- InGaZnO4 (amorphous, low density, 5.24 g/cm³), O atom (bonded to 1 In, 1 Ga and 1 Zn; 2.98 Å from the defect) at interstitial H (charge +1; as a hydroxyl; nearest metals Ga at 2.4 Å, In at 2.6 Å, Zn at 3.2 Å, Zn at 3.4 Å and Ga at 3.8 Å): r2SCAN meta-GGA (remark: such values missed their lab check; a learned potential made the glass; the structure isn't a minimum in HSE06) ¹⁷O quadrupolar coupling constant C_Q 6.01 MHz, electric field gradient asymmetry parameter 0.34
- non-crystalline In–Ga–Zn oxide with [In]:[Ga]:[Zn] = 3:1:2, O atom (bonded to 3 In and 1 Zn; 3.65 Å from the defect) at an O vacancy (charge +2; the missing O was bonded to 1 In and 2 Zn; nearest metals Zn at 2.2 Å, In at 2.6 Å, Zn at 2.9 Å, Zn at 3.2 Å and In at 3.2 Å): LAK on r2SCAN geometries (remark: such values missed their lab check; a learned potential made the glass) ¹⁷O quadrupolar coupling constant C_Q 2.41 MHz
- non-crystalline In–Ga–Zn oxide with [In]:[Ga]:[Zn] = 1:1:2, O atom (bonded to 2 In and 1 Ga; 3.50 Å from the defect) at interstitial H (charge +1; as a hydroxyl; nearest metals Zn at 2.3 Å, Ga at 2.4 Å, Ga at 2.7 Å, Zn at 2.9 Å and Zn at 3.1 Å): LAK on r2SCAN geometries (remark: such values missed their lab check; a learned potential made the glass; includes a lasting rearrangement of the glass) ¹⁷O quadrupolar coupling constant C_Q 5.65 MHz
- non-crystalline In–Ga–Zn oxide with [In]:[Ga]:[Zn] = 5:1:3, O atom (bonded to 2 In, 1 Ga and 1 Zn; 3.88 Å from the defect) at interstitial H (charge +1; as a hydroxyl; nearest metals In at 2.6 Å, Zn at 2.6 Å, In at 2.6 Å, In at 2.6 Å and In at 2.7 Å): HSE06 on r2SCAN geometries (remark: such values missed their lab check; a learned potential made the glass) ¹⁷O quadrupolar coupling constant C_Q 1.97 MHz
- non-crystalline In–Ga–Zn oxide with [In]:[Ga]:[Zn] = 2:1:2, O atom (bonded to 1 In, 1 Ga and 2 Zn; 2.81 Å from the defect) at an O vacancy (charge +2; the missing O was bonded to 1 Ga and 3 Zn; nearest metals Ga at 2.1 Å, Zn at 2.2 Å, Zn at 2.3 Å, Zn at 2.7 Å and Zn at 3.2 Å): LAK on r2SCAN geometries (remark: such values missed their lab check; a learned potential made the glass; includes a lasting rearrangement of the glass) ¹⁷O quadrupolar coupling constant C_Q -2.47 MHz
- non-crystalline In–Ga–Zn oxide with [In]:[Ga]:[Zn] = 2:1:1, O atom (bonded to 2 Ga and 1 Zn; 2.72 Å from the defect) at an O vacancy holding one H (charge +1; as H on metal; the missing O was bonded to 2 In and 2 Zn; nearest metals Zn at 1.8 Å, Zn at 2.0 Å, In at 2.3 Å, In at 2.6 Å and Ga at 3.4 Å): r2SCAN meta-GGA (remark: such values missed their lab check; a learned potential made the glass) ¹⁷O quadrupolar coupling constant C_Q 4.28 MHz, electric field gradient asymmetry parameter 0.76
- amorphous In-Ga-Zn oxide (In:Ga:Zn = 2:1:3), O atom (bonded to 2 In and 2 Zn; 3.39 Å from the defect) at an O vacancy (charge 0; the missing O was bonded to 1 In, 2 Ga and 1 Zn; nearest metals Ga at 1.5 Å, In at 1.9 Å, Zn at 2.0 Å, Ga at 2.4 Å and In at 3.2 Å): LAK on r2SCAN geometries (remark: such values missed their lab check; a learned potential made the glass) ¹⁷O quadrupolar coupling constant C_Q -1.84 MHz
- amorphous In-Ga oxide (In:Ga = 1:1), O atom (bonded to 2 Ga; 3.32 Å from the defect) at an O vacancy holding one H (charge -1; as H on metal; the missing O was bonded to 3 In; nearest metals In at 1.6 Å, In at 2.1 Å, Ga at 3.1 Å, In at 3.5 Å and In at 3.6 Å): LAK on r2SCAN geometries (remark: such values missed their lab check; a learned potential made the glass; it may ionize in a larger cell; metals trap two of the electrons, and in HSE06 such forms are almost never as stable as charge +1) ¹⁷O quadrupolar coupling constant C_Q 4.84 MHz
- non-crystalline In–Ga–Zn oxide with [In]:[Ga]:[Zn] = 1:2:1, O atom (bonded to 3 Ga; to 2 Ga and 1 Zn without the defect; 3.73 Å from the defect) at an O vacancy holding one H (charge +1; as H on metal; the missing O was bonded to 3 Ga; nearest metals Ga at 1.9 Å, Ga at 2.3 Å, Ga at 2.3 Å, Zn at 2.5 Å and Ga at 3.4 Å): HSE06 on r2SCAN geometries (remark: such values missed their lab check; a learned potential made the glass; the sign means little, as η is near 1) ¹⁷O quadrupolar coupling constant C_Q 3.70 MHz
- amorphous In-Ga-Zn oxide (In:Ga:Zn = 10:1:1), O atom (bonded to 3 In and 1 Zn at 2.05 to 2.22 Å), defect-free, quenched sample 2: r2SCAN meta-GGA (remark: such values missed their lab check; a learned potential made the glass) ¹⁷O quadrupolar coupling constant C_Q -2.36 MHz, electric field gradient asymmetry parameter 0.87
- non-crystalline In–Ga–Zn oxide with [In]:[Ga]:[Zn] = 1:3:6, O atom (bonded to 4 Zn; 2.97 Å from the defect) at interstitial H (charge +1; as a hydroxyl; nearest metals Zn at 2.4 Å, Zn at 2.5 Å, Zn at 2.5 Å, Zn at 2.6 Å and Ga at 2.8 Å): r2SCAN meta-GGA (remark: such values missed their lab check; a learned potential made the glass; the sign means little, as η is near 1) ¹⁷O quadrupolar coupling constant C_Q 2.21 MHz, electric field gradient asymmetry parameter 1
- amorphous oxide of In and Zn in the atomic ratio 1:1, O atom (of a hydroxyl; neighbours Zn at 2.05 Å (which has 4 O), In at 2.11 Å (4 O); H at 0.977 Å; 0.98 Å from the defect) at an O vacancy holding two H (charge +2; as one H on metal and a hydroxyl; the missing O was bonded to 4 In; nearest metals In at 1.9 Å, In at 2.2 Å, In at 2.3 Å, In at 2.3 Å and Zn at 3.5 Å): HSE06 on r2SCAN geometries (remark: such values missed their lab check; a learned potential made the glass; the sign means little, as η is near 1) ¹⁷O quadrupolar coupling constant C_Q -5.85 MHz, electric field gradient asymmetry parameter 0.97